Simulation summary

With DFT-PBEsol, we obtain for a hydrogen interstitial in MgO (charge state +1) an on-site force constant of H (softest direction) of 4.4 eV/Å², an on-site force constant of H (intermediate direction) of 4.4 eV/Å² and an on-site force constant of H (stiffest direction) of 35.9 eV/Å². With DFT-PBEsol, we obtain for a hydrogen interstitial in cubic AsB (charge state -1) (remark: from a small supercell, whose images affect the defect strongly) an on-site force constant of H (softest direction) of 4.6 eV/Å², an on-site force constant of H (intermediate direction) of 4.6 eV/Å² and an on-site force constant of H (stiffest direction) of 17.3 eV/Å². With DFT-PBEsol, we obtain for a hydrogen interstitial in GaP (charge state +1) (remark: rough, as an atom is too loosely held to be harmonic) an on-site force constant of H (softest direction) of 0.4 eV/Å², an on-site force constant of H (intermediate direction) of 0.4 eV/Å² and an on-site force constant of H (stiffest direction) of 19.0 eV/Å². With DFT-r2SCAN, we obtain for a hydrogen interstitial in Si (charge state -1) an on-site force constant of H (softest direction) of 1.9 eV/Å², an on-site force constant of H (intermediate direction) of 1.9 eV/Å² and an on-site force constant of H (stiffest direction) of 4.1 eV/Å². With DFT-PBEsol, we obtain for a hydrogen dopant on an oxygen site in beta-Ga2O3 (3-fold O site with 2 tetrahedral Ga neighbors, q = +1) an on-site force constant of H (softest direction) of 1.8 eV/Å², an on-site force constant of H (intermediate direction) of 3.9 eV/Å² and an on-site force constant of H (stiffest direction) of 7.5 eV/Å². Calculations on a hydrogen dopant on a carbon site in 3C-CSi (F-43m) (charge state +3) with DFT-HSE06 (remark: from a small supercell, whose images affect the defect strongly; rough, as an atom is too loosely held to be harmonic) yield an on-site force constant of H (softest direction) of 1.7 eV/Å², an on-site force constant of H (intermediate direction) of 1.7 eV/Å² and an on-site force constant of H (stiffest direction) of 2.8 eV/Å². Calculations on a hydrogen dopant on a phosphorus site in InP (uncharged defect, hydrogen relaxed away from the ideal site, effectively an interstitial with an adjacent vacancy) with DFT-HSE06 yield an on-site force constant of H (softest direction) of 1.3 eV/Å², an on-site force constant of H (intermediate direction) of 1.6 eV/Å² and an on-site force constant of H (stiffest direction) of 3.5 eV/Å². With DFT-PBEsol, we obtain for a hydrogen interstitial in BN (F-43m) (charge state -1) an on-site force constant of H (softest direction) of 12.5 eV/Å², an on-site force constant of H (intermediate direction) of 12.5 eV/Å² and an on-site force constant of H (stiffest direction) of 19.7 eV/Å².